Within r2SCAN+rVV10, Sn2CuAs3 (#36) is found to have a bulk modulus of 63 GPa.

TaHf2O5N (#14) was studied in HSE06, where its volume equals 11.3 Å³/atom.

Al8Mg8LaCaSrCsN16 (#82) was studied in r2SCAN, where its shear modulus equals 83 GPa and its Young's modulus equals 207 GPa.

Within r2SCAN+rVV10, CdHg2Te3 (#9) is found to have a net magnetic moment of 0.00 μB/atom.

Mg2PbO4 (#91) was studied in r2SCAN, where its volume equals 12.2 Å³/atom.

Within r2SCAN+U, V3As2O9 (#100) is found to have a formation energy of -2.05 eV/atom.

AgYSe2(011) (#62) was studied in r2SCAN, where its surface energy equals 0.50 J/m2.

Within r2SCAN+rVV10, Co2Ni2Se5 (#194) is found to have an exfoliation energy of 40.0 meV/Å² and an exfoliation energy without the dispersion term of 16.1 meV/Å².

Within r2SCAN+rVV10, PdBa2H4(221) (#14) is found to have a surface energy of 0.65 J/m2.

Within r2SCAN, Os2Al2Si (P4/mmm) is found to have a formation energy of -0.53 eV/atom.

Sn5ZnHg6Cu11BTe24 (#1) was studied in r2SCAN, where its formation energy equals -0.17 eV/atom.

Within r2SCAN, In7Pd16Y6 (#225) is found to have a net magnetic moment of 0.00 μB/atom.

TmMg2 (P63/mmc) was studied in r2SCAN (remark: 4f moments left out), where its net magnetic moment equals 0.00 μB/atom.

Within r2SCAN+rVV10, the (101) surface of KPtGa6 (P4/mmm) is found to have a surface energy of 0.90 J/m2.

Within r2SCAN, γ′-PtFe3N is found to have a density of 10.99 g/cm³, an energy above competing phases of -7 meV/atom, a cohesive energy of 5.11 eV/atom and a states at Fermi level of 0.66 per eV per atom.

Within r2SCAN+rVV10, WCl2F2 (Immm) is found to have a net magnetic moment of 0.00 μB/atom.

Al6InZn2As7Te2 (#36) was studied in r2SCAN, where its formation energy equals -0.56 eV/atom.

Co2ScSi (#63) was studied in r2SCAN, where its bulk modulus equals 133 GPa.

Within RPBE, Al3Ni4Si5(0001) (#160) is found to have an adsorption energy of CO by RPBE of -0.60 eV.

Rh5La6 (#163) (elements: metals) was studied in r2SCAN (remark: another defect is cheaper), where its energy of the cheapest swap of two unlike atoms equals 5.31 eV.

Within r2SCAN, rhombohedral GaLaO3 is found to have a formation energy of -2.96 eV/atom.

Within r2SCAN, Sc16CsN16 (#121) is found to have an elongation of the equilibrium shape of 1, a flatness of the equilibrium shape of 9.42, a share of the equilibrium shape on its main form of face of 82 %, a mean surface energy of the equilibrium shape of 0.29 J/m² and a sphericity of the equilibrium shape of 0.45.

CuZnSc2GaO6 (C2/m) was studied in r2SCAN, where its density equals 4.90 g/cm³, its energy above competing phases equals 23 meV/atom and its cohesive energy equals 5.62 eV/atom.

Within r2SCAN, Ag2Pt2B (#127) (face: (0 0 1)) is found to have a mean surface energy of the equilibrium shape of 1.45 J/m², a share of the equilibrium shape on its main form of face of 35 %, a flatness of the equilibrium shape of 1.45, an elongation of the equilibrium shape of 1, a sphericity of the equilibrium shape of 0.94 and a formation energy of a 5 nm particle of -0.013 eV per atom.

Within r2SCAN, Pd2MnIn (Fm-3m) (remark: the magnetic order is undecided) is found to have a largest atomic moment of 4.22 μB, a magnetisation of 0.80 T, a size of the spin polarisation at Fermi level of 18 % and a lead of parallel spins over the best other order of 1 meV per magnetic atom. In the lab, Pd2MnIn (Fm-3m) shows an ordered moment of 4.3 μB (cubic, for Mn, 4.2 K).

CaYGaO4 (Pnma) was studied in r2SCAN+U, scaled to measurement, where its energy of Mn²⁺'s emission from r2SCAN+U equals 2.07 eV.

Within r2SCAN+rVV10, Bi16Te23 (#12) is found to have a net magnetic moment of 0.00 μB/atom.

Within r2SCAN, CuRuZrSc (#129) is found to have a formation energy of -0.44 eV/atom.

W3TaKO12 (#148) was studied in HSE06, where its net magnetic moment equals 0.00 μB/atom.

Within r2SCAN+rVV10, AlBaON (#64) is found to have a net magnetic moment of 0.00 μB/atom.

Within r2SCAN, Nb6Li5RbO12 (#147) is found to have a formation energy of -2.49 eV/atom.

PrPbO (#129) was studied in r2SCAN, where its density equals 8.53 g/cm³, its energy above competing phases equals -40 meV/atom and its states at Fermi level equals 0.22 per eV per atom.